Formula & System & Functional & Remark & Result \\
\hline
atomic N adsorbed on Al-terminated γ-TiAl(110) & - & RPBE//rev-vdW-DF2 & the same calculation in rev-vdW-DF2 missed its lab check & formation energy relative to NH$_3$(g) and H$_2$(g) -0.71 eV \\
Co(CH$_3$C(O)CHC(CH$_2$)O) adsorbed on Co/Si-terminated CoSi(100) & - & optB88-vdW//rev-vdW-DF2 & the same calculation in rev-vdW-DF2 missed its lab check & formation energy taking Co(s), CH$_4$(g), H$_2$O(g) and H$_2$(g) as the reference states 4.44 eV \\
SiCl$_2$N(CH$_3$)$_2$ adsorbed at the (011) face of PtSi with Si termination (axis convention b < a < c) & - & RPBE//rev-vdW-DF2 & the same calculation in rev-vdW-DF2 missed its lab check & formation energy w.r.t. CH$_4$(g), NH$_3$(g), SiH$_4$(g), HCl(g) and H$_2$(g) 0.00 eV \\
substitutional N at the O site in a-InGaZnO with In:Ga:Zn = 1:2:1 & at an O site originally bonded to Ga at 1.82 Å, Ga at 1.85 Å, Ga at 2.09 Å, Fermi level at the conduction band minimum, against ½N2 and ½O2 & r2SCAN & a learned potential made the glass; not checked against measurements, and a related check on crystals missed; a single hole may be bound too weakly; one site in one model; includes a lasting rearrangement of the glass & E$_{form}$, charge state 0 4.26 eV \\
single Rh atom adsorbed on Rh(111) with 6.0 preadsorbed N atoms per nm² & 1.01 nm² cell & optB88-vdW//rev-vdW-DF2 & the same calculation in rev-vdW-DF2 missed its lab check on clean surfaces; the layer has a lower arrangement that the search missed & E$_f$ vs. bulk Rh 1.02 eV; ΔE$_{ads}$ relative to the clean surface (positive = weaker adsorption) -0.45 eV \\
cyclo-[C(CH$_2$CH$_3$)(SiI$_2$)CHCHCHCH] on Si-terminated NiSi$_2$(111) & - & r2SCAN+rVV10//rev-vdW-DF2 & the same calculation in rev-vdW-DF2 missed its lab check & formation energy (gas-phase reference states: CH$_4$, SiH$_4$, HI, H$_2$) 4.78 eV \\
AlH_ads on molybdenum (110) & - & r2SCAN+rVV10//rev-vdW-DF2 & the same calculation in rev-vdW-DF2 missed its lab check; some starts fell apart, so it may be short-lived & formation energy relative to Al(s) and H$_2$(g) -0.86 eV \\
atomic H adsorbed on Ir(111) precovered with 6.8 CN per nm² & 1.03 nm² cell & rev-vdW-DF2 & this method missed its lab check on clean surfaces; the layer rearranges into a higher form than its reference, and a lower one may exist; the search may have missed a lower arrangement of the layer & E$_f$ [reference species: H$_2$(g)] -0.19 eV; ΔE$_{ads}$ relative to the clean surface (positive = weaker adsorption) 0.31 eV \\
oxygen interstitial defect in a-Ga-Zn-O, Ga/Zn = 1/5 & at a site where it rests at charge 0 as a peroxide ion, with O bonded to Zn at 2.03 Å, Zn at 2.04 Å, Zn at 2.06 Å, and O bonded to Zn at 1.93 Å, Zn at 2.10 Å, Fermi level at the conduction band minimum, against ½O2 & r2SCAN & a learned potential made the glass; not checked against measurements, and a related check on crystals missed; a single hole may be bound too weakly; one site in one model & E$_{form}$, charge state -1 -0.28 eV \\
CHCHCH(O)CHCCC_ads on ruthenium (10$\bar{1}$1) & - & optB88-vdW//rev-vdW-DF2 & the same calculation in rev-vdW-DF2 missed its lab check & formation energy taking CH$_4$(g), H$_2$O(g) and H$_2$(g) as reference states 7.15 eV \\
SiBr$_2$Cl bound to the silicon-terminated (10$\bar{1}$1) face of hexagonal-phase MoSi$_2$ & - & rev-vdW-DF2 & this method missed its lab check; the surface itself rearranges & formation energy (gas-phase reference states: HCl, SiH$_4$, HBr, H$_2$) -3.15 eV \\
adsorbed CNH on β-phase Mo$_2$N(001) with a mixed Mo–N termination & - & RPBE//rev-vdW-DF2 & the same calculation in rev-vdW-DF2 missed its lab check; the program warned about an electronic state & formation energy taking CH$_4$(g), NH$_3$(g) and H$_2$(g) as reference states 1.72 eV \\
RuCl(CO) adsorbed on Ru/Si-terminated CsCl-type RuSi(110) & - & rev-vdW-DF2 & this method missed its lab check & formation energy relative to Ru(s), CH$_4$(g), H$_2$O(g), HCl(g) and H$_2$(g) 1.01 eV \\
NHN_ads on copper (111) & - & RPBE//rev-vdW-DF2 & the same calculation in rev-vdW-DF2 missed its lab check & formation energy relative to NH$_3$(g) and H$_2$(g) 3.42 eV \\
O vacancy near the interface of SiO$_2$ on Si$_3$N$_4$ & 2.6 Å into the amorphous SiO2 from interface 2, at a site bonded to 2 Si, Fermi level at the VBM of amorphous Si3N4, against O2 molecules & HSE06 & one site in one model; not checked against measurements & E$_{form}$(q = +1) 4.51 eV; E$_{form}$(q = 0) 4.63 eV \\
hydrogen interstitial defect in a-In-Zn-O, In/Zn = 1/1 & mean over sites, Fermi level at the conduction band minimum, against ½H2 & HSE06 (relaxed in HSE06) & a learned potential made the glass; not checked against measurements; some of its traps are shallow in r2SCAN, and may ionise in a larger cell & E$_{form}$, charge state -1 0.77 eV; E$_f$ (q = -1, hydride only at q = -1) 1.30 eV \\
interstitial F in amorphous In-Zn oxide (In:Zn = 1:3) & at a site where it rests at charge -1 as a fluoride ion, with F bonded to In at 2.15 Å, Zn at 2.16 Å, Zn at 2.24 Å, Fermi level at the conduction band minimum, against ½F2 & DD-PBE0 & a learned potential made the glass; not checked against measurements; one site in one model & E$_{form}$, charge state -1 -3.15 eV \\
Al/Ir-terminated IrAl(110) with adsorbed CH$_3$CNCH$_3$ & - & r2SCAN+rVV10//rev-vdW-DF2 & the same calculation in rev-vdW-DF2 missed its lab check & formation energy taking CH$_4$(g), NH$_3$(g) and H$_2$(g) as reference states 2.26 eV \\
Ta(NH3)I adsorbed on N-terminated ε-TaN(10-11) & - & r2SCAN+rVV10//rev-vdW-DF2 & the same calculation in rev-vdW-DF2 missed its lab check & formation energy taking Ta(s), HI(g), NH$_3$(g) and H$_2$(g) as the reference states -2.95 eV \\
an interstitial O2 molecule in amorphous In-Zn oxide (In:Zn = 5:1) & at a site beside a void where it rests at charge 0 as a triplet O2 molecule, with O bonded to In at 2.65 Å, and O bonded to In at 2.54 Å, Fermi level at the conduction band minimum, against O2 gas & DD-PBE0 & a learned potential made the glass; not checked against measurements, and a related check on crystals missed; without dispersion; one site in one model & E$_{form}$, charge state 0 1.09 eV; E$_{form}$, charge state -1 0.05 eV; E$_{form}$, charge state -2 0.11 eV \\
N on O's site in amorphous InGaZnO4 (cooled at 270 K/ps) & at an O site originally bonded to Ga at 1.82 Å, In at 2.14 Å, In at 2.32 Å, Fermi level at the conduction band minimum, against ½N2 and ½O2 & r2SCAN & a learned potential made the glass; not checked against measurements, and a related check on crystals missed; one site in one model & E$_{form}$, charge state +1 4.64 eV; E$_{form}$, charge state -1 3.80 eV \\
Al/Ni-terminated NiAl(110) with adsorbed CH$_3$N(C)CH$_2$CH$_2$NCH$_3$ & - & rev-vdW-DF2 & this method missed its lab check & formation energy taking CH$_4$(g), NH$_3$(g) and H$_2$(g) as reference states 5.56 eV \\
O interstitial in 5:1:3 (In:Ga:Zn) amorphous In-Ga-Zn oxide & at a site where it rests at charge 0 as a peroxide ion, with O bonded to Ga at 2.03 Å, Zn at 2.14 Å, In at 2.37 Å, and O bonded to Zn at 2.13 Å, Zn at 2.21 Å, In at 2.31 Å, Fermi level at the conduction band minimum, against ½O2 & HISS & a learned potential made the glass; not checked against measurements, and a related check on crystals missed; a single hole may be bound too weakly; one site in one model & E$_{form}$, charge state -1 -0.15 eV \\
interstitial H near the interface of Al2O3 on As-terminated In0.5Ga0.5As(001) & 0.3 Å into the amorphous Al2O3 from interface 2, the lower As-terminated (001) face of In0.5Ga0.5As against Al2O3, bonded to 1 O at charge +1, bonded to 2 Al at charge -1, Fermi level at the VBM of In0.5Ga0.5As, against H2 molecules & HSE06 & one site in one model; its depth differs with its charge; not checked against measurements & E$_{form}$(q = -1) 1.18 eV \\